Computed values

C4H12Sb10S8 (P-1, triclinic) (at a pressure of 2 GPa) was studied in HSE06+D3, where its mean atomic volume equals 18 A^3/atom.
Mg3Sn2ZnO6 (P4mm) was studied in r2SCAN+D3(BJ), where its enthalpy of formation equals -1.9 eV atom⁻¹.